First-principles data

[DFT (r2SCAN)] wurtzite ZnS [P63mc], neutral Cu interstitial, 36-atom cell (remark: doubtful: the moment doesn't fit the electron count, so bands are partly filled on this k-mesh): net spin moment of the cell = 0.750 μB, largest spin moment on one atom = 0.141 μB
[DFT (PBEsol)] reidite (ZrSiO4) [I4_1/a], point defect Cd_Si, 1 in every 8 substituted: net spin moment of the cell = 1.998 μB, largest spin moment on one atom = 0.197 μB
[DFT (r2SCAN)] cubic ZnO [F-43m], point defect Ag_Zn, 1 in every 16 substituted: net spin moment of the cell = 1 μB, largest spin moment on one atom = 0.239 μB
[DFT (PBEsol)] monoclinic BaLaAgS3 [C2/m], point defect La_Ag⁰, periodic cell with 36 atoms (remark: doubtful: the moment doesn't fit the electron count, so bands are partly filled on this k-mesh): net spin moment of the cell = 1.043 μB, largest spin moment on one atom = 0.140 μB
[DFT (r2SCAN)] AgCrP2S6 [P2/c], Cd substituting for Ag, 1 in 4 (remark: not the ground state): net spin moment of the cell = 11 μB, largest spin moment on one atom = 2.736 μB
[DFT (PBEsol)] Gd2Zr2O7 pyrochlore, point defect P_O (next to 4 Gd), 1 in every 28 substituted: net spin moment of the cell = 57 μB, largest spin moment on one atom = 6.853 μB
[mTASK] SrBeSbH [P3m1], neutral Be interstitial, 72-atom cell (remark: doubtful): net spin moment of the cell = 1.958 μB
[DFT (r2SCAN)] cubic Ba6ZrS8 [Fm-3m], point defect V_Ba⁰, periodic cell with 30 atoms: net spin moment of the cell = 2 μB, largest spin moment on one atom = 0.308 μB
[EV93] Ta2O5 [Pmmn], Al substituting for Ta, 6.25% Al (remark: doubtful: the moment doesn't fit the electron count, so bands are partly filled on this k-mesh): net spin moment of the cell = 1.139 μB, largest spin moment on one atom = 0.760 μB
[hybrid DFT (HSE06)] cubic MgZrCo4 [F-43m], point defect Al_Mg, 1 in every 4 substituted (remark: doubtful): net spin moment of the cell = 25.08 μB
[DFT (r2SCAN)] Ruddlesden–Popper Sr3Ti2O7 [I4/mmm], point defect In_Ti, 1 in every 8 substituted: net spin moment of the cell = 0.993 μB, largest spin moment on one atom = 0.112 μB
[DFT (r2SCAN)] Zn3V2O8 [Cmce], Cu substituting for V, 1 in 4: net spin moment of the cell = 4 μB, largest spin moment on one atom = 1.030 μB
[r2SCAN+rVV10] O1-NiO2 [P-3m1], P substituting for O, 1 in 18: net spin moment of the cell = 1 μB, largest spin moment on one atom = 0.387 μB
[PBEsol+SOC] tetragonal RbKLi2Se2 [P4mm], point defect Bi_Se (site 2 of 2), 1 in every 8 substituted: net spin moment of the cell = 0.933 μB, largest spin moment on one atom = 0.269 μB, largest orbital moment on one atom, in size = 0.234 μB
[DFT (PBEsol)] cubic Mn2CoAl [F-43m], point defect Au_Al, x_Au = 12.5% (remark: doubtful: the moment doesn't fit the electron count, so bands are partly filled on this k-mesh): net spin moment of the cell = 14.22 μB, largest spin moment on one atom = 2.545 μB
[DFT (PBEsol)] monoclinic Al2PN [Cm], point defect O_P (site 1 of 2), 1 in every 9 substituted (remark: doubtful: the cell isn't fully relaxed): net spin moment of the cell = 0.710 μB, largest spin moment on one atom = 0.066 μB